DFT results

Formula & Space group & Theory & Calculated VBM–CBM gap [eV] \\
\hline
BiRuTaO7 & P21, monoclinic & r2SCAN+rVV10 & 0.29 \\
Sr2Cu2IrO5 & C2/m, monoclinic & r2SCAN meta-GGA & 0.00 \\
Co3MnF12 & C2/c & HSE06 hybrid DFT & 2.12 \\
BeMnAlBO6 & P21/c & r2SCANh & 2.87 \\
InTaN & P-3, trigonal & r2SCAN meta-GGA & 0.00 \\
Zr3MoN5 & P21/m & HSE06 hybrid DFT & 0.70 \\
Cu2IrO5 & P21/c, monoclinic & r2SCAN meta-GGA & 0.00 \\
LiCr2Re2F15 & C2/c, monoclinic & r2SCAN+U & 2.05 \\
LiB2C5N & Pnma & SCAN & 0.75 \\
Mg5Rh6Sb & Immm, orthorhombic & r2SCAN meta-GGA & 0.00 \\
AgSn2Bi3 & P4bm & r2SCAN+rVV10 & 0.00 \\
Ge2WSe7 & P2, monoclinic & r2SCAN+rVV10 & 1.36 \\